Crystal	System	Theory	Remark	Quadrupole coupling C_Q of ¹⁷O [MHz]
InGaZnO4 in the amorphous phase	O atom (bonded to 1 Ga and 3 Zn; 3.19 Å from the defect) at an O vacancy holding one H (charge -1; as H on metal; the missing O was bonded to 3 In and 1 Zn; nearest metals Zn at 1.6 Å, In at 1.9 Å, In at 2.4 Å, In at 2.4 Å and Ga at 3.5 Å)	LAK on r²SCAN geometries	such values missed their lab check; a learned potential made the glass; metals trap two of the electrons, and in HSE06 such forms are almost never as stable as charge +1	-2.81